Simulation summary

Compound	Space group	Case	Theory	Remark	Result
interstitial O2 in amorphous In-Ga-O (In:Ga = 1:1)	-	mean over sites beside voids	HSE06 (relaxed in HSE06) + transition-state theory with r²SCAN prefactors	a learned potential made the glass; not checked against measurements; only 4 of 8 sites gave a value; it may sooner change its charge at most sites; a lower hop is often missed; one hop doesn't show how mobile it is	log₁₀(k/s⁻¹) of the lowest-barrier O2 migration hop at 100 °C, q = 0 -22.2; log₁₀(k/s⁻¹) of the lowest-barrier O2 migration hop at 250 °C, q = 0 -12.3; log₁₀(k/s⁻¹) of the lowest-barrier O2 migration hop at 400 °C, q = 0 -6.9
Si(100)-(2×1), with one NH2 and one H on each dimer, and every NH2 on the same side of the row	-	Si atom (bonded to 3 Cl and Si) of intact adsorbed Si2Cl6, coverage 0.85 per nm²	PBEsol ΔSCF on r²SCAN+rVV10 geometries	its lab check passed, but had no case like this	Si 2p3/2 binding energy (referenced to the vacuum level of the adsorbate-free surface, calibrated to one measured line) 106.22 eV; silicon 2p3/2 core-electron binding energy shift (ΔCEBE) from the same level in the substrate 2.83 eV
hydroxylated monoclinic HfO2(-111) with 2.3×10¹⁴ cm⁻² terminal and 2.3×10¹⁴ cm⁻² bridging OH groups	-	reaction O-H* + MoCl5 → O-MoCl4* + HCl (first ligand exchange), 1.31 nm² cell	HSE06-D3(BJ)//r²SCAN+rVV10	not checked against measurements; other bonds change too	adsorption energy before reaction (negative if bound) -3.28 eV
the aqueous cleavage of the Si-O bond of Si(OSiH3)(OH)2-OSiH3 (a cluster model of SiO2) by F⁻	-	2 further explicit waters, etchant at 1 mol/L, associative path	DLPNO-CCSD(T)/CBS//B3LYP-D4 plus ωB97M-V/SMD solvation	this method missed its lab check; the change with temperature is unreliable	log10 of the pseudo-first-order Eyring rate constant per bond in s⁻¹ at 80 °C and 1 mol/L etchant 3.2
low-cristobalite SiO2(101) carrying 4.9 single (Q³) SiOH groups per 100 Å²	-	reaction O-SiH2(NEt2)* + H2O → O-SiH(NEt2)(OH)* + H2 (co-reactant's ligand exchange; following O-H* + SiH2(NEt2)2 → O-SiH2(NEt2)* + HNEt2; the grafted Si is bonded to one O of the surface), 1.63 nm² cell	r²SCAN+rVV10	not checked against measurements	reactant adsorption energy (negative if bound) -0.75 eV; overall reaction energy ΔE (isolated reactants → isolated products) -1.13 eV; ΔE_rxn (separated reactants → separated products, best site found) -1.27 eV; relative energy of the adsorbed product state before desorption (separated reactants = 0) -0.72 eV
amorphous Ga-Zn-O with Ga:Zn = 2:1	-	H atom (neighbours Ga at 1.56 Å (which has 3 O), Ga at 2.05 Å (3 O); nearest O at 2.45 and 2.63 Å) at an O vacancy holding one H (charge -1; as H on metal; the missing O was bonded to 3 Ga; nearest metals Ga at 1.5 Å, Ga at 1.7 Å, Ga at 2.1 Å, Zn at 3.6 Å and Ga at 3.6 Å)	DFT-r2SCAN	such values missed their lab check, which had only other elements; a learned potential made the glass; metals trap two of the electrons	²H quadrupole coupling constant C_Q 0.083 MHz; electric field gradient asymmetry parameter 0.14
clean (001) face of TiSi2 in the C54 structure	-	Ti atom (in C6H18N3Ti; bonded to 3 N and H, and to 2 Si of the surface) of reacted TiCp(NMe2)3 (split into C6H18N3Ti (on Si and Ti) and C5H5 (on Ti)), coverage 0.64 per nm²	r²SCAN ΔSCF on r²SCAN+rVV10 geometries	not checked against measurements; the thin slab distorts; the surface is metastable, as it has a lower form; other products may be lower; less sure for a transition metal in a compound	core-level Ti 2p3/2 binding-energy shift (relative to Ti bonded to 3 N and 5 C in gaseous TiCp(NMe2)3, after adding the adsorbate-free surface's work function) -2.46 eV; initial-state part of the Ti 2p3/2 shift (relative to Ti bonded to 3 N and 5 C in gaseous TiCp(NMe2)3, after adding the adsorbate-free surface's work function) 0.49 eV; final-state (screening) part of the Ti 2p3/2 shift (relative to Ti bonded to 3 N and 5 C in gaseous TiCp(NMe2)3, after adding the adsorbate-free surface's work function) -2.95 eV
GaN(0001), with OH on three in four of the top Ga atoms and H2O on the rest	-	band of the O-H stretch of weakly hydrogen-bonded OH bonded to Ga (the higher in wavenumber of 2 such; one mode per cell), 1.0 nm² cell	DFT-PBEsol	the slab has an unscreened polarization field; another conformer than in r2SCAN+rVV10	harmonic normal-mode frequency 3660 cm^-1
protolytic elimination of HBr from TaBr2Cl3 + HCl to form TaBrCl4 in the gas phase	-	-	PBE0-D3(BJ)//ωB97X-D3(BJ)	the same calculation in ωB97M-V missed its lab check on activation energies	activation enthalpy at 298 K relative to the separated reactants on the singlet surface 4.7 kJ mol⁻¹
amorphous InGaZnO4 with a low mass density of 4.75 g cm⁻³	-	Zn atom (bonded to 4 O; 3.06 Å from the defect) at an O vacancy holding one H (charge +1; as H on metal; the missing O was bonded to 2 In and 1 Ga; nearest metals Ga at 1.7 Å, In at 2.2 Å, In at 2.3 Å, Ga at 3.0 Å and Zn at 3.1 Å)	DFT-r2SCAN	not checked against measurements; a learned potential made the glass; without the cell's charged background, about 0.2 eV higher per unit of positive charge; with the core hole its sign may differ	Zn 1s binding energy shift in the initial-state approximation, relative to the Zn mean in the pristine film -0.41 eV; Zn 1s binding energy shift in the initial-state approximation, relative to the same atom without the defect 0.23 eV
hydroxylated α-Al2O3(0001), with 15.3 bridging OH per nm²	-	reaction O-H* + Ga2Cl6 → O-Ga2Cl5* + HCl (first ligand exchange), 1.37 nm² cell	RPBE//r²SCAN+rVV10	not checked against measurements; other bonds change too	reaction energy ΔE, separated reactants → separated products 0.26 eV; energy change from separated reactants to products still adsorbed on the surface 0.07 eV; E_des of the gaseous product 0.19 eV
OOH adsorbed on the (0001) surface of Ru precovered with 1.9 chd per nm²	-	1.59 nm² cell, chd: 1,3-cyclohexadiene	rev-vdW-DF2	an adsorbed state may be short-lived	net atoms-in-molecules (AIM) charge of the adsorbate -0.57 e; change in work function due to adsorption 0.42 eV; highest unscaled harmonic adsorbate frequency ω_max 3237 cm^-1
AlN:Tl (P63mc, [Tl] = 1.3×10²¹ cm⁻³, 2.78% of Al sites)	-	periodic array of neutral dopants, at the undoped r2SCAN lattice, no spin-orbit coupling	LAK on r²SCAN geometries	not checked against measurements	calculated band centre of the Tl s gap band above the VBM 4.70 eV; calculated minimum energy of the Tl s in-gap band above the VBM 4.41 eV; calculated Tl s in-gap band maximum above the valence-band maximum 4.82 eV; f_occ of the Tl s in-gap level 0.0 %; percentage of the Tl s defect level within the gap projected onto Tl 40 %
Si–H hydrolysis of SiH3-H (aqueous, H3PO4-assisted)	-	3 further explicit waters, etchant at 1 mol/L, direct path with no adduct	DLPNO-CCSD(T)/CBS//B3LYP-D4 plus ωB97M-V/SMD solvation	this method missed its lab check; the change with temperature is unreliable	log10 of the pseudo-first-order Eyring rate constant per bond in s⁻¹ at 80 °C and 1 mol/L etchant -9.5; log10 of the pseudo-first-order Eyring rate constant per bond in s⁻¹ at 160 °C and 1 mol/L etchant -6.8
β-gallium oxide	C2/m, #12	nearest-neighbor Li(Ga)–V(O) pair, on the Ga site with 6 O neighbours at a mean 2.00 Å and the O site with 3 Ga neighbours at a mean 1.87 Å, net spin 1 μB at charge -1 and 0 μB at charge -2, in a metastable form at charge -1	DFT-HSE06	one charge is never the lowest (negative U)	generalized coordinate change ΔQ, charge states -1/-2 3.28 amu^½ Å; maximum ionic displacement between the -1 and -2 charge states 0.24 Å
bcc Mo bicrystal containing interstitial H at an asymmetric Σ75 boundary, (3 -4 0)∥(2 -11 10), misoriented by 52.2°	-	site ranked 190 of 210 from the most stable by a learned potential, 0.67 solute atoms per nm²	RPBE	not checked against measurements	segregation energy E_seg, referenced to the lowest-energy site in bulk Mo (negative means segregation is favorable) -0.07 eV
bare monoclinic-phase ZrO2 (-111) substrate	-	surface Zr atom (bonded to 6 O, and to C of the adsorbate; 0.9 Å below the adsorbate-free surface's top heavy atom) beside intact adsorbed ZnEt2, coverage 0.75 per nm²	HSE06 ΔSCF on r²SCAN+rVV10 geometries	its lab check passed, but had no case like this; less sure for a transition metal in a compound	zirconium 3d5/2 core-electron binding energy shift (ΔCEBE) from the same level in the substrate -0.02 eV
otherwise clean GaAs(001)–c(4 × 4)-α	-	reaction AsH3(g) + Cl* → AsH2* + HCl(g) (exchange with a surface group; the molecule's H atom bonds to the surface group's Cl atom, and the rest of the molecule stays on the surface) at a surface Ga atom, a neighbouring As bears H, the dimer is the middle one of its block, 1.28 nm² cell	rev-vdW-DF2//r²SCAN+rVV10	not checked against measurements; includes a rearrangement after desorption	E_des of the gaseous product -0.17 eV
amorphous InGaZnO_x (In/Ga/Zn molar ratio 2/1/3)	-	O atom (neighbours Zn at 1.97 Å (which has 4 O), In at 2.10 Å (5 O), In at 2.13 Å (6 O), Zn at 2.19 Å (5 O)), defect-free, quenched sample 6, 1 eV broadening, energy scale calibrated to ZnO's measured peak	LAK with a full core hole on r²SCAN geometries	not checked against measurements; a learned potential made the glass	O K-edge XANES peak height (absolute cross section, peak 1 of 3) 1.16 Mb; σ_peak (O K-edge, 2nd of 3 peaks) 0.71 Mb; O K-edge XAS peak height (absolute cross section, 3rd of 3 peaks) 0.38 Mb
W monomer on Ta(110) with a quarter of the first-layer atoms replaced by Pb	-	-	DFT-PBEsol	not checked against measurements; the adatom is metastable, as it's lower once it enters or rearranges the surface; the added element's arrangement is assumed	E_d (hopping, easiest direction) 1.613 eV
gas-phase ligand exchange SiH3N(CH3)2 + Si(CH3)3(N(CH3)2) → SiH2(N(CH3)2)2 + SiH(CH3)3	-	-	r²SCAN-D4//ωB97X-D3(BJ)	not checked against measurements	enthalpy change from reactants to products at 298 K -14.3 kJ mol⁻¹
anion-site Se-doped P21/c monoclinic ZrO2 at 3.12% of anion sites	-	stress-free, Zr32O62Se2 cell	DFT-HSE06	not checked against measurements	shortest axis of the pseudocubic unit cell 5.180 Å; b_pc (a_pc ≤ b_pc ≤ c_pc) 5.276 Å; longest pseudocubic lattice constant 5.282 Å
4H-silicon carbide	-	nearest-neighbor P(Si)–O(i) pair, 4H polytype, charge -1, Cs symmetry, local vibrational mode: the 4th highest of 5, mostly of atoms other than the defect's O and P, in a phonon gap	DFT-r2SCAN	its lab check passed, but had no case like this	mode frequency (harmonic) 657 cm^-1; wavenumber ν̃ in the harmonic approximation (C-13 rather than C-12 at a site 1.88 Å away from the defect's P) 645 cm^-1
Langmuir–Hinshelwood step cyclo[CCCHCHCHCH](a) + O(a) → cyclo[CCCCHCHCH](a) + OH(a) over Rh(100)	-	-	optB88-vdW//rev-vdW-DF2	not checked against measurements	Δ_rE for separately adsorbed species 1.16 eV